Calculated properties

At the r2SCAN level, S trapped at a vacancy of Ti in Ti₂N (dititanium nitride) [#136] (S coordination: 5 Ti + 4 N, incl. E_f(V_Ti) vs. elemental Ti, S source: H₂S, H₂ released) (remark: not checked against measurements) shows a solution energy without ZPE correction of 2.52 eV and a ZPE-corrected solution energy of 2.44 eV.

According to optB86b-vdW on r2SCAN geometries, a beryllium interstitial (Beᵢ) in MoP (molybdenum phosphide) [#187] (remark: not checked against measurements) has a dissolution energy of Be, referenced to bulk Be of 1.27 eV.

At the RPBE on r2SCAN geometries level, a manganese atom occupying an iridium lattice site (Mn_Ir) in IrSi (iridium monosilicide) [#62] (chemical potentials bounded by the elemental phases or spontaneous vacancy formation, competing compounds not considered) (remark: not checked against measurements) shows a defect formation energy of dissolved Mn, Ir-rich chemical potentials, bulk Mn reference of 0.47 eV and a defect formation energy of dissolved Mn, Si-rich chemical potentials, bulk Mn reference of -0.86 eV.

At the r2SCAN+rVV10 on rescaled r2SCAN geometries level, Br trapped at a vacancy of Si in TiSi (titanium monosilicide) [#62] (Br adjacent to 5 Ti and 2 Si, including the cost of creating the Si vacancy, relative to gas-phase Br₂ and pure silicon) (remark: not checked against measurements) shows a solution energy without ZPE correction of 2.78 eV and a zero-point-corrected dissolution energy (zero-point term from r²SCAN) of 2.81 eV.

At the r2SCAN level, H trapped at a vacancy of Si in WSi₂ (tungsten disilicide) [#139] (H adjacent to 1 W and 4 Si, including the cost of creating the Si vacancy, relative to gas-phase H₂ and pure silicon) (remark: not checked against measurements; vacancy energies converge slowly with the cell's size in this crystal) shows a solution energy without ZPE correction of 1.63 eV and a ZPE-corrected solution energy of 1.65 eV.

According to optB86b-vdW on r2SCAN geometries, Y on V's site in V2N [P-31m] (rich limits set by the pure elements or spontaneous vacancies, ignoring other compounds) (remark: not checked against measurements) has a defect formation energy of dissolved Y, V-rich chemical potentials, bulk Y reference of 2.13 eV and a defect formation energy of dissolved Y, N-rich chemical potentials, bulk Y reference of 0.48 eV.

According to r2SCAN+rVV10 on rescaled r2SCAN geometries, P trapped at a vacancy of Zr in ZrN (zirconium mononitride) [#225] (relative to the defect-free crystal, P adjacent to 1 N, PH₃ as P source and H₂ as by-product, pure Zr as reservoir for the removed Zr) (remark: not checked against measurements) has a solution energy without ZPE correction of 5.61 eV and a zero-point-corrected dissolution energy (zero-point term from r²SCAN) of 5.43 eV.

According to r2SCAN, Cl trapped at a vacancy of Si in RhSi (rhodium silicide) [#62] (Cl adjacent to 6 Rh and 2 Si, including the cost of creating the Si vacancy, relative to gas-phase Cl₂ and pure silicon) (remark: not checked against measurements) has a solution energy without ZPE correction of 2.93 eV and a ZPE-corrected solution energy of 2.95 eV.

At the DD-PBE0 on r2SCAN geometries level, an extra Ag atom in amorphous SiOₓ with x = 1.5 (charge +1, Fermi level at mid-gap, mean over cells' lowest sites) (remark: not checked against measurements; the glass is a bond-switching model) shows a solution energy with a gas-phase Ag atom as reference of -0.25 eV.

According to optB86b-vdW on r2SCAN geometries, an iron interstitial (Feᵢ) in Ti₅Si₃ (pentatitanium trisilicide) [#193] (remark: not checked against measurements) has a dissolution energy of Fe, referenced to bulk Fe of 0.78 eV.

According to r2SCAN+rVV10 on r2SCAN geometries, interstitial Rh in amorphous LaAlO₃ (charge state q = +3, electron chemical potential at midgap, average over the cells' most stable sites) (remark: not checked against measurements; a learned potential made the glass) has a dissolution energy relative to bulk Rh of 3.36 eV and a solution energy with a gas-phase Rh atom as reference of -2.43 eV.

According to r2SCAN, a chlorine interstitial (Clᵢ) in Pd₂Si (palladium silicide) [#189] (lowest-energy site, Cl coordinated by 9 Pd and 2 Si, host Si atoms relaxed off their lattice sites, Cl supplied by HCl releasing H₂) (remark: not checked against measurements) has a solution energy without ZPE correction of 3.12 eV and a ZPE-corrected solution energy of 3.10 eV.

At the r2SCAN+rVV10 on r2SCAN geometries level, interstitial Rh in amorphous Y₂Si₂O₇ (charge state q = +3, electron chemical potential at midgap, average over the cells' most stable sites) (remark: not checked against measurements; a learned potential made the glass) shows a dissolution energy relative to bulk Rh of 4.31 eV and a solution energy with a gas-phase Rh atom as reference of -1.48 eV.

According to optB86b-vdW on r2SCAN geometries, a hafnium atom occupying a titanium lattice site (Hf_Ti) in Ti₂AlC [#194] (remark: not checked against measurements) has a solution energy of Hf relative to bulk Hf and bulk Ti of 0.27 eV.

According to RPBE on r2SCAN geometries, interstitial Y in amorphous W₃₆Si₁₄N₅₀ (starting positions at the largest voids, after relaxation, mean over sites) (remark: not checked against measurements; a learned potential made the glass; an estimate, as the glass settled further at some sites) has a dissolution energy relative to bulk Y of -2.29 eV.

At the RPBE on r2SCAN geometries level, a vanadium atom occupying a nickel lattice site in Ni₂Si (dinickel silicide) [#62] (lowest-energy inequivalent site, rich limits bounded by the elemental phases or spontaneous vacancy formation, competing compounds not considered) (remark: not checked against measurements) shows a defect formation energy of dissolved V, Ni-rich chemical potentials, bulk V reference of 0.57 eV and a defect formation energy of dissolved V, Si-rich chemical potentials, bulk V reference of -0.20 eV.